Calculations on HiPr-amd adsorbed on Al-terminated Ni2Al3(10-11) (HiPr-amd: N,N'-diisopropylacetamidine) with detailed balance with unit sticking on optB88-vdW//rev-vdW-DF2 (remark: the same calculation in rev-vdW-DF2 missed its lab check on binding energies) yield a log10 of the rate constant for desorption in s⁻¹ at 200 °C of -4.5, a log10 of the rate constant for desorption in s⁻¹ at 300 °C of -0.1 and a log10 of the rate constant for desorption in s⁻¹ at 400 °C of 2.9.

Calculations on the RhCl₃ adsorbate on Rh(100) with detailed balance with unit sticking on r2SCAN+rVV10//rev-vdW-DF2 (remark: the same calculation in rev-vdW-DF2 missed its lab check on binding energies; a pose with a barely broken bond is lower; some starts fell apart, so it may be short-lived) yield a log10 of the rate constant for desorption in s⁻¹ at 200 °C of -40.3, a log10 of the rate constant for desorption in s⁻¹ at 300 °C of -30.0 and a log10 of the rate constant for desorption in s⁻¹ at 400 °C of -22.9.

With detailed balance with unit sticking on rev-vdW-DF2, we obtain for Al(CH₃CH(CH₂)CH₃)2(acetylacetonate) adsorbed on RuAl(110) with mixed Al–Ru termination (acac: acetylacetonate) (remark: this method missed its lab check on binding energies) a log10 of the rate constant for desorption in s⁻¹ at 200 °C of -5.3, a log10 of the rate constant for desorption in s⁻¹ at 300 °C of -0.5 and a log10 of the rate constant for desorption in s⁻¹ at 400 °C of 2.8.

With detailed balance with unit sticking on optB88-vdW//rev-vdW-DF2, we obtain for Al(C2H5)2(dmap) adsorbed on Al/Cu-terminated θ-CuAl2(101) (dmap: 1-dimethylamino-2-propoxide) (remark: the same calculation in rev-vdW-DF2 missed its lab check on binding energies) a log10 of the rate constant for desorption in s⁻¹ at 200 °C of 0.7, a log10 of the rate constant for desorption in s⁻¹ at 300 °C of 3.8 and a log10 of the rate constant for desorption in s⁻¹ at 400 °C of 5.9.

With detailed balance with unit sticking on r2SCAN+rVV10//rev-vdW-DF2, we obtain for SiF3CH3 adsorbed on Si-terminated Mo5Si3(110) (remark: the same calculation in rev-vdW-DF2 missed its lab check on binding energies) a log10 of the rate constant for desorption in s⁻¹ at 200 °C of 12.3, a log10 of the rate constant for desorption in s⁻¹ at 300 °C of 12.8 and a log10 of the rate constant for desorption in s⁻¹ at 400 °C of 13.0.

With detailed balance with unit sticking on r2SCAN+rVV10//rev-vdW-DF2, we obtain for a CH₃N(CH₃)CH₂CHCH₂ surface species on NiSi(010) with Ni and Si in the outermost layer (axis lengths b < a < c) (remark: the same calculation in rev-vdW-DF2 missed its lab check on binding energies) a log10 of the rate constant for desorption in s⁻¹ at 200 °C of -15.2, a log10 of the rate constant for desorption in s⁻¹ at 300 °C of -9.0 and a log10 of the rate constant for desorption in s⁻¹ at 400 °C of -4.7.

With detailed balance with unit sticking on r2SCAN+rVV10//rev-vdW-DF2, we obtain for cyclo[C(CH2CH3)CH2CH2CH2CH] adsorbed on Al-terminated NiAl(100) (remark: the same calculation in rev-vdW-DF2 missed its lab check on binding energies) a log10 of the rate constant for desorption in s⁻¹ at 200 °C of -0.8, a log10 of the rate constant for desorption in s⁻¹ at 300 °C of 2.5 and a log10 of the rate constant for desorption in s⁻¹ at 400 °C of 4.8.

With detailed balance with unit sticking on optB88-vdW//rev-vdW-DF2, we obtain for cyclo-CH₂CH₂CH₂CH₂CH₂CH₂CH₂CH₂_ads at the Ir(100) surface (remark: the same calculation in rev-vdW-DF2 missed its lab check on binding energies) a log10 of the rate constant for desorption in s⁻¹ at 200 °C of 6.0, a log10 of the rate constant for desorption in s⁻¹ at 300 °C of 7.8 and a log10 of the rate constant for desorption in s⁻¹ at 400 °C of 9.0.

With detailed balance with unit sticking on optB88-vdW//rev-vdW-DF2, we obtain for SiI₂(ads) on the mixed Mo–Si termination of tetragonal MoSi₂(110) (remark: the same calculation in rev-vdW-DF2 missed its lab check on binding energies; some starts fell apart, so it may be short-lived) a log10 of the rate constant for desorption in s⁻¹ at 200 °C of -17.0, a log10 of the rate constant for desorption in s⁻¹ at 300 °C of -11.1 and a log10 of the rate constant for desorption in s⁻¹ at 400 °C of -6.9.

With detailed balance with unit sticking on optB88-vdW//rev-vdW-DF2, we obtain for SiHI₃(ads) on the mixed Si–Ti termination of C54-TiSi₂(131) (unit cell edges a < b < c) (remark: the same calculation in rev-vdW-DF2 missed its lab check on binding energies; some starts fell apart, so it may be short-lived) a log10 of the rate constant for desorption in s⁻¹ at 200 °C of -14.2, a log10 of the rate constant for desorption in s⁻¹ at 300 °C of -8.9 and a log10 of the rate constant for desorption in s⁻¹ at 400 °C of -5.1.

With detailed balance with unit sticking on r2SCAN+rVV10//rev-vdW-DF2, we obtain for AlCpCl2 adsorbed on Al/Cu-terminated η2-CuAl(001) (axes b < c < a) (remark: the same calculation in rev-vdW-DF2 missed its lab check on binding energies) a log10 of the rate constant for desorption in s⁻¹ at 200 °C of -6.2, a log10 of the rate constant for desorption in s⁻¹ at 300 °C of -2.2 and a log10 of the rate constant for desorption in s⁻¹ at 400 °C of 0.7.

With detailed balance with unit sticking on RPBE//rev-vdW-DF2, we obtain for TaCp(CO)4 adsorbed on N-terminated ε-TaN(10-11) (remark: the same calculation in rev-vdW-DF2 missed its lab check on binding energies) a log10 of the rate constant for desorption in s⁻¹ at 200 °C of 7.1, a log10 of the rate constant for desorption in s⁻¹ at 300 °C of 9.3 and a log10 of the rate constant for desorption in s⁻¹ at 400 °C of 10.9.

With detailed balance with unit sticking on r2SCAN+rVV10//rev-vdW-DF2, we obtain for adsorbed SiCl₃F on the silicon-terminated (210) surface of HfSi (indexed with b < c < a) (remark: the same calculation in rev-vdW-DF2 missed its lab check on binding energies) a log10 of the rate constant for desorption in s⁻¹ at 200 °C of 10.0, a log10 of the rate constant for desorption in s⁻¹ at 300 °C of 11.0 and a log10 of the rate constant for desorption in s⁻¹ at 400 °C of 11.7.

Calculations on Al(N(CH₃)₂)(CH₃)₂ on Al-terminated D0_23 ZrAl₃(110) with detailed balance with unit sticking on optB88-vdW//rev-vdW-DF2 (remark: the same calculation in rev-vdW-DF2 missed its lab check on binding energies; some starts fell apart, so it may be short-lived) yield a log10 of the rate constant for desorption in s⁻¹ at 200 °C of -0.7, a log10 of the rate constant for desorption in s⁻¹ at 300 °C of 2.8 and a log10 of the rate constant for desorption in s⁻¹ at 400 °C of 5.3.

With detailed balance with unit sticking on rev-vdW-DF2, we obtain for the PtF₂ adsorbate on Pt(111) (remark: this method missed its lab check on binding energies) a log10 of the rate constant for desorption in s⁻¹ at 200 °C of -12.3, a log10 of the rate constant for desorption in s⁻¹ at 300 °C of -7.3 and a log10 of the rate constant for desorption in s⁻¹ at 400 °C of -3.8.

With detailed balance with unit sticking on optB88-vdW//rev-vdW-DF2, we obtain for Hf/N-terminated HfN(100) with adsorbed CH₂CCH₂ (remark: the same calculation in rev-vdW-DF2 missed its lab check on binding energies) a log10 of the rate constant for desorption in s⁻¹ at 200 °C of -5.2, a log10 of the rate constant for desorption in s⁻¹ at 300 °C of -1.3 and a log10 of the rate constant for desorption in s⁻¹ at 400 °C of 1.4.

Calculations on Al(Me-amd)(C2H5)2 adsorbed on Al/Rh-terminated RhAl(110) (Me-amd: N,N'-dimethylacetamidinate) with detailed balance with unit sticking on r2SCAN+rVV10//rev-vdW-DF2 (remark: the same calculation in rev-vdW-DF2 missed its lab check on binding energies) yield a log10 of the rate constant for desorption in s⁻¹ at 200 °C of -0.4.

Calculations on Si/Ti-terminated Ti₅Si₃(0001) with adsorbed SiCl₃I with detailed balance with unit sticking on optB88-vdW//rev-vdW-DF2 (remark: the same calculation in rev-vdW-DF2 missed its lab check on binding energies; the program warned about an electronic state) yield a log10 of the rate constant for desorption in s⁻¹ at 200 °C of -10.2, a log10 of the rate constant for desorption in s⁻¹ at 300 °C of -5.5 and a log10 of the rate constant for desorption in s⁻¹ at 400 °C of -2.3.

Calculations on ScCp3 adsorbed on Sc/Si-terminated ScSi(010) (axes c < a < b) with detailed balance with unit sticking on rev-vdW-DF2 (remark: this method missed its lab check on binding energies; an adsorbate's ring lies on the surface, and has nearly left its metal) yield a log10 of the rate constant for desorption in s⁻¹ at 200 °C of -3.0, a log10 of the rate constant for desorption in s⁻¹ at 300 °C of 0.7 and a log10 of the rate constant for desorption in s⁻¹ at 400 °C of 3.2.

With detailed balance with unit sticking on r2SCAN+rVV10//rev-vdW-DF2, we obtain for cyclo[C(CH₃)(SiH₃)CHCHCHCH] on Si-terminated ZrSi₂(021) (c < a < b) (remark: the same calculation in rev-vdW-DF2 missed its lab check on binding energies) a log10 of the rate constant for desorption in s⁻¹ at 200 °C of 4.0, a log10 of the rate constant for desorption in s⁻¹ at 300 °C of 6.7 and a log10 of the rate constant for desorption in s⁻¹ at 400 °C of 8.6.